Simulation summary

HfNb5B4 (space group P4/m) | HISS | electronic density of states near the Fermi level (within about 0.4 eV) 0.316 states/eV per atom | ΔH_mix relative to Nb3B2 (P4/mbm) and Hf3B2 (P4/mbm) 26.99 meV atom⁻¹
Bi4Se3O4 (space group Amm2) | GW (G₀W₀@HSE06) | computed VBM–CBM gap 1.45 eV
V8Mo(100) (space group I4/mmm), 17.9 Å slab | DFT (PBEsol) | surface energy 2.82 J/m²
AgIn2Te3I (space group P1), neutral missing In atom (next to 4 Te), 28-atom supercell, elemental reference states | r2SCAN meta-GGA (remark: doubtful: a missing or small moment may come from starting with too little spin, or none) | E_f 3.28 eV
KAgC2 (space group P4/mmm), (110) surface, 9.0 Å film | DFT (PBEsol) | ionization potential 5.18 eV
MgPt2Al (space group P4/mmm) | HSE12s+SOC | computed VBM–CBM gap 0.00 eV
Y2Rh2In(010) (space group Immm), 8.7 Å slab | r²SCAN+D3(BJ) | electronic density of states near the Fermi level (within about 0.2 eV) 0.665 states/eV per atom
InAl3B2As6 (space group P1) | M05-2X | computed widest band gap in the vicinity of the Fermi level 2.816 eV | computed HOMO-LUMO energy gap ΔE_HL 2.816 eV
PdPtGe(10-10) (space group P6_3mc), 14.2 Å slab | r²SCAN+SOC (remark: doubtful: it includes the strain energy of another functional's geometry) | surface energy 1.74 J/m²
CaCu2O2 (space group I4_1/amd), Co substituting for Cu, 25% Co substitution | HSE06 hybrid DFT | computed widest band gap in the vicinity of the Fermi level 2.160 eV | computed HOMO-LUMO energy gap ΔE_HL 2.160 eV | total spin magnetic moment of the cell 2 μB | largest local spin magnetic moment μ_spin 1.799 μB
BaCu2O2 (space group I4_1/amd) | DFT-LDA (remark: doubtful: it includes the strain energy of another functional's geometry) | formation energy from the elements -1.56 eV per atom
iron disilicide (space group P4/mmm), Pt substituting for Si, 1 out of 16 | HSE06 hybrid DFT | electronic density of states near the Fermi level (within about 0.4 eV) 0.170 states/eV per atom
Ga5PSb4 (space group Imm2), (100) surface, 6.3 Å film | sX-LDA | computed VBM–CBM gap 0.42 eV
SrMnSb2(100) (space group P4/nmm), 8.7 Å slab | HSE06 hybrid DFT (remark: not the ground state) | electronic density of states near the Fermi level (within about 0.2 eV) 0.258 states/eV per atom | spin polarization near the Fermi level 66.18 % | largest local spin magnetic moment μ_spin 3.975 μB
MgHf4Se8 (space group R-3m), Zr substituting for Hf (site 1 of 2), 1 out of 8 | r2SCAN meta-GGA | substitutional energy -0.34 eV
Pt2Pd5(001) (space group C2/m), 6.1 Å slab | r²SCAN+SOC | vacuum work function 4.75 eV